DFT results

With PBEsol, we obtain for MgCdNF (P-6m2) (5 GPa) a volume of 14 Å³ per atom. With PET-MAD-S 1.6 (machine-learned potential), we obtain for In2AlSb3 (P3m1) a volume of 33 Å³ per atom.